Computed values

crystal; functional; length of the Se-O bond to the dissociating ligand before dissociation [Å]; overall Wiberg-Mayer bond order between the leaving ligand and the rest of the complex; reciprocal of the compliance constant of the bond that breaks [N/m]; Bader charge of the leaving ligand in the reactant [e]; unrelaxed electronic dissociation energy [kJ/mol]
the gas-phase reaction Se(OH) → Se + OH; PBE0-D3(BJ); 1.774; 1.10; 412; -0.43; 293
gas-phase reaction SeCl(OMe) → SeCl + OMe; PBE0-D3(BJ); 1.763; 0.93; 376; -0.45; 248